First-principles data

We ran HSE06 at r²SCAN's lattice on the Ti_Mg-B_Mg associate in B1 MgO (charge +2, C1 but nearly Cs symmetry, local vibrational mode: the highest of 4) (remark: its lab check passed, but had no case like this) and found that its ω_harm is 1187 cm^-1.
We ran HSE06 ΔSCF on r²SCAN+rVV10 geometries on an S atom (bonded to 2 H, and to Ga of the surface; donating an H bond to O) of intact adsorbed H2S on pristine surface of amorphous InGaZnO4 (adsorbate coverage of 0.86 per nm²) (remark: not checked against measurements; one small patch, and a learned potential made the glass; at best metastable, as a reacted form is lower) and found that its sulfur 2p3/2 core-electron binding energy shift (ΔCEBE) from S bonded to 2 H in gaseous H2S is -0.51 eV.